Simulation summary

thermal Mo ALD recipe on Mo(110) with MoO2I2 dosed first and AlH3(N(CH3)3) second, doses: 10 Pa for 2 s then 100 Pa for 10 s, with 5 s purges / a mean-field microkinetic model on RPBE//rev-vdW-DF2 (worse than guessing on published processes) (remark: this model missed its lab check; saturation is unsure, as dense layers rebuild the surface; no growth of Mo, with solid Al2O3 favoured; that may be false, as this functional puts deposition too far uphill; the co-reactant alone keeps depositing its own metal) / net Mo atom uptake per ALD cycle at 100 °C: 0.00 atoms/nm²